Computed values

HSE06 predicts that Na4Au2PSb (Amm2) has a length of lattice vector a of 5.857 Å, a b of 9.031 Å, a lattice constant c of 7.254 Å, a density ρ of 5.528 g/cc and an average nearest-neighbor distance of 2.761 Å.
HSE06 gives trigonal Cd3Zn3SeTe5 (#156) (+1% uniaxial deformation along [0001]) a length of lattice vector a of 4.418 Å, a lattice constant c of 22.20 Å, a density ρ of 5.534 g/cc, an average nearest-neighbor distance of 2.692 Å, a smallest first-neighbour distance of zinc of 2.486 Å and a longest Zn bond length in the first coordination shell of 2.701 Å.
r2SCAN predicts that cubic Ti2RuCu (#225) has a length of lattice vector a of 6.125 Å, a density ρ of 7.525 g/cc and an average nearest-neighbor distance of 2.652 Å.
r2SCAN predicts that Pb2GeSn (P3m1) (-0.8% biaxial strain in the (0001) plane) has a length of lattice vector a of 4.578 Å, a lattice constant c of 15.36 Å, a density ρ of 7.218 g/cc, an average nearest-neighbor distance of 2.784 Å, a smallest first-neighbour distance of tin of 2.804 Å and a longest Sn bond length in the first coordination shell of 2.878 Å.